Q: What does r2SCAN give for Y on Zr's site next to a vacancy of O in monoclinic ZrO2 (P21/c) (in its lowest form at each charge) (remark: not checked against measurements)?
A: The lowest eigenvalue of the elastic dipole tensor in charge state +1, with the Fermi level at the VBM (positive for lattice expansion) is 3.6 eV, the middle principal elastic dipole moment at charge +1, Fermi level at VBM (sign convention: positive expands the crystal) is 6.7 eV and the P_1 in the +1 charge state for E_F = E_v (elastic dipole principal values ordered P_1 ≥ P_2 ≥ P_3, positive for dilatation of the crystal) is 7.3 eV.